Simulation summary

trigonal AlAuNiZr (P-3m1, no. 164) by GGA-PBEsol → calculated band gap Eg 0.0 eV
(110)-oriented tetragonal NiPt4Co surface (P4/mmm, no. 123), 3.8 Å thick layer by AM05 → calculated band gap Eg 0.0 eV
(111)-oriented cubic In2Ti6O surface (Fm-3m, no. 225), 14.3 Å thick layer by HISS → calculated band gap Eg 0.0 eV
(10-10)-oriented hexagonal InHf5 surface (P-62m, no. 189), 9.4 Å thick layer by GGA-PBEsol → calculated band gap Eg 0.0 eV
(110)-oriented tetragonal AgScY2 surface (P4/mmm, no. 123), 7.4 Å thick layer by HISS → calculated band gap Eg 0.0 eV
monoclinic V2CdZnO7 (C2, no. 5) by GGA-PBEsol → calculated band gap Eg 2.3 eV
(100)-oriented tetragonal ZnAgAsO4 surface (I-4, no. 82), 12.4 Å thick layer by HISS+SOC → calculated band gap Eg 3.7 eV
NbW8, (100) film, about 10 Å thick, with Mo for the outermost W by vdW-DF-C09 → calculated band gap Eg 0.0 eV
rhombohedral CoO8Cl2 (R-3, no. 148) by LDA (remark: doubtful: the gap is so narrow that the bands may be crossed or inverted) → calculated band gap Eg 0.1 eV
OsAl (Pm-3m) by HSEsol → calculated band gap Eg 0.0 eV [lab value: band gap = 0 eV (a metal, no gap)]
Hf3Zr2N4 (C2/m), (110) surface, 9.0 Å film by HSE06 → calculated band gap Eg 0.0 eV
monoclinic NbZr5BC4 (C2/m, no. 12) by HSE06 → calculated band gap Eg 0.0 eV
rhombohedral PtZnLa2O6 (R-3, no. 148) by WC → calculated band gap Eg 1.8 eV
rhombohedral ZnNi4 (R-3m, no. 166) by HISS → calculated band gap Eg 0.0 eV
(100)-oriented orthorhombic MgSr2Sb2 surface (Cmc21, no. 36), 7.1 Å thick layer by HSE06 → calculated band gap Eg 0.8 eV
(11-20)-oriented rhombohedral AuPd2RhMg4 surface (R-3m, no. 166), 11.1 Å thick layer by HSE06 → calculated band gap Eg 0.0 eV